DFT results

Compound	Case	Method	Remark	Vertical level above valence band of 4H-SiC (charge +1 to 0) [eV]	Relaxation energy after the vertical transition (charge +1 to 0) [eV]	Vertical level above valence band of 4H-SiC (charge 0 to +1) [eV]	Relaxation energy after the vertical transition (charge 0 to +1) [eV]	Mass-weighted displacement ΔQ between the charge states (+1/0) [amu^½ Å]
Si at the C site near the interface of nitrided SiO2 over 4H-SiC(11-20)	distance to interface 2: 2.1 Å, within 4H-SiC, site coordination: 4 Si	HSE	one site in one model; this method missed its lab check	0.96	0.68	-0.15	0.43	1.5